Simulation summary

Calculations on Sn2OBr2 (space group C2/m) with r²SCAN+rVV10 yield a D_calc of 4.66 g/cm^3, an E_compound − E_competing phases of 51 meV atom⁻¹ and a cohesion energy of 3.58 eV per atom. Calculations on 4H-SnS₂ (temperature: 300) with r²SCAN+rVV10 yield a κ_lat along the highest-conductivity axis (T = 300 K, r2SCAN+rVV10) of 14.9 W/mK, an isotopically pure average lattice thermal conductivity at 300 K (r2SCAN, BTE) of 10.79 W/mK, a four-phonon (4ph) share of scattering among the phonons responsible for heat transport at 300 K from the Peierls–Boltzmann equation in r2SCAN of 5 % and a cutoff MFP giving half of the total lattice thermal conductivity at 300 K by the BTE with the r2SCAN meta-GGA of 55.6 nm.